Calculated properties

| Formula | Symmetry | Theory | Computed smallest direct gap [eV] |
|---|---|---|---|
| InNaRb2Br4 | No. 10 | hybrid DFT (HSE06) | 3.811 |
| Hg6S2SeTe3 | No. 156 | M06-2X | 1.719 |
| LuSeF | No. 194 | hybrid DFT (HSE06) | 2.921 |
| Cd3HgSe2Te2 | No. 35 | PBEsol+D3 | 0.419 |